Computed values

r²SCAN gives a neutral Sn vacancy (4-fold site) in Sn2Ge3SiN8 (space group R3m) (28-atom cell) a mean radial shift ⟨Δr⟩ of the defect's first neighbours (negative if inward) of 0.054 Å and a maximum host-atom displacement of 0.110 Å.
r²SCAN gives a neutral Ca-on-In antisite in Ca4Zn3In (space group I4/mmm, #139) (32-atom supercell) a mean radial shift ⟨Δr⟩ of the defect's first neighbours (negative if inward) of 0.154 Å and a maximum host-atom displacement of 0.221 Å.
r²SCAN predicts that a neutral Zn vacancy defect in MgCd2ZnTe4 (space group Pmm2, #25) (32-atom supercell) has a mean radial shift ⟨Δr⟩ of the defect's first neighbours (negative if inward) of -0.106 Å and a maximum host-atom displacement of 0.167 Å.
r²SCAN gives a neutral Ag-on-Cu antisite in AgCu2BiF8 (space group I422, #97) (24-atom supercell) a mean radial shift ⟨Δr⟩ of the defect's first neighbours (negative if inward) of 0.191 Å and a maximum host-atom displacement of 0.208 Å.
r²SCAN predicts that a neutral Sb vacancy defect (site 3 of 4) in Al7As3Sb4 (space group R3m, #160) (42-atom supercell) has a mean radial shift ⟨Δr⟩ of the defect's first neighbours (negative if inward) of -0.454 Å and a maximum host-atom displacement of 0.681 Å.
r²SCAN gives a neutral Sb vacancy defect in CaFe4Sb12 skutterudite (34-atom supercell) a mean radial shift ⟨Δr⟩ of the defect's first neighbours (negative if inward) of 0.050 Å and a maximum host-atom displacement of 0.168 Å.
r²SCAN predicts that a neutral Hf vacancy defect (next to 2 Ga, 2 Hf and 10 Zn) in Hf2Zn3Ga (space group Pmm2, #25) (36-atom supercell) has a mean radial shift ⟨Δr⟩ of the defect's first neighbours (negative if inward) of -0.014 Å and a maximum host-atom displacement of 0.144 Å.
r²SCAN predicts that a neutral Zr-on-Al antisite in Zr6Al2P (space group P31m, #157) (54-atom supercell) has a mean radial shift ⟨Δr⟩ of the defect's first neighbours (negative if inward) of 0.065 Å and a maximum host-atom displacement of 0.072 Å.